Task: estimate the r2SCAN result for Ge$_{2}$Mn$_{3}$Sn (P6/mmm, no. 191).
Answer: unit-cell edge length a 5.278 angstrom and lattice constant c 4.022 angstrom

Task: estimate the r2SCAN result for a lead-on-aluminum substitution ($\mathrm{Pb_{Al}}$) in AlC$_{2}$MgV$_{4}$ (P$\bar{6}$m2, no. 187) (1/4 substitution).
Answer: substitution energy E$_{sub}$ 1.6 eV

Q: What does PBEsol give for neutral molybdenum on the selenium site ($\mathrm{Mo_{Se}}$) (next to 2 Mo and 1 W) in a sheet of Mo$_{2}$Se$_{6}$W (27-atom supercell)?
A: The computed largest gap near E$_{F}$ is 0.432 eV and the computed electronic gap between occupied and empty levels is 0.150 eV.

Task: estimate the SevenNet-0 (machine-learned potential) result for AuInPd (R$\bar{3}$m, no. 166).
Answer: ΔE$_{f}$ -0.3 eV per atom

Q: What does r2SCAN+SOC give for a (110)-oriented surface of CuPtZr$_{4}$ (P4/mmm, no. 123) (9.3 Å slab)?
A: The WF is 3.8 eV.

Q: What does r2SCAN+SOC give for a (10$\bar{1}$1)-oriented surface of Se$_{3}$Ti$_{2}$ (R$\bar{3}$c, no. 167) (5.2 Å slab)?
A: The computed smallest valence-to-conduction band gap at the same k-point is 0.334 eV.

Q: What does r2SCAN+D3(BJ) give for a neutral zirconium vacancy defect ($\mathrm{Vac_{Zr}}$) (site 1 of 2) in OZr$_{2}$ (P312, no. 149) (36-atom supercell)?
A: The DOS within ~0.4 eV of E$_{F}$ is 0.430 states/eV per atom.

Task: estimate the WC result for La$_{3}$Mg$_{3}$PdPt$_{2}$ (P$\bar{6}$2m, no. 189).
Answer: DOS within ~0.2 eV of E$_{F}$ 0.751 states/eV per atom

Task: estimate the r2SCAN result for an iridium-on-platinum substitution ($\mathrm{Ir_{Pt}}$) in NbPtSi (Pnma, no. 62) (1/8 substitution).
Answer: unit-cell edge length a 6.465 angstrom, lattice constant b 3.811 angstrom, lattice constant c 7.368 angstrom, average distance from the dopant site to its 4 nearest neighbors 2.415 angstrom and volume change per atom -0.412 %

Q: What does mBEEF give for a neutral bismuth vacancy defect ($\mathrm{Vac_{Bi}}$) in Bi$_{3}$Ca$_{5}$O$_{12}$ (P$\bar{6}$2m, no. 189) (40-atom host supercell, chemical potentials taken from the elemental phases) (remark: doubtful: it includes the strain energy of another functional's geometry)?
A: The energy of formation is 6.4 eV.

Task: estimate the M06-SX result for AlInN$_{2}$ (Cmmm, no. 65).
Answer: computed band-gap energy 2.9 eV
Experiment gives Al0.5In0.5N (alloy, wurtzite, P63mc) an optical gap of 2.56 eV (film, sputtered on sapphire, degenerate n-type 10^20-10^21 cm-3, Burstein-Moss shifted).

Task: estimate the r2SCAN result for a lead-on-thallium substitution ($\mathrm{Pb_{Tl}}$) (site 1 of 2) in SbScTe$_{4}$Tl$_{2}$ (P2/m, no. 10) (1/8 substitution).
Answer: substitution energy E$_{sub}$ 0.7 eV

Q: What does PBEsol+DMFT give for a cobalt-on-iron substitution ($\mathrm{Co_{Fe}}$) (12-fold site) in epsilon-Al$_{8}$Fe$_{5}$ (1/10 substitution)?
A: The maximum long-time d-shell magnetic moment in the paramagnetic phase is 1.314 Bohr magnetons and the largest instantaneous d-electron local moment is 2.055 Bohr magnetons.

Q: What does r2SCAN+D3(BJ)-ATM give for a (11$\bar{2}$0)-oriented surface of NPdTi$_{2}$ (P6$_{3}$/mmc, no. 194) (4.4 Å slab)?
A: The computed band-gap energy is 0.0 eV.

Q: What does vdW-DF3-opt2 give for a two-dimensional structure of In$_{2}$SSi$_{2}$Te$_{5}$ (remark: doubtful: it includes the strain energy of another functional's geometry)?
A: The ΔE$_{mix}$ vs. isostructural 2D InSiTe$_{3}$ and 2D InSiS$_{3}$ is 11.14 meV atom⁻¹.

Q: What does rVV10 give for Cl$_{3}$LiZn (Cmc2$_{1}$, no. 36)?
A: The m$_{h}$* (harmonic average over directions) is 1.256 mₑ.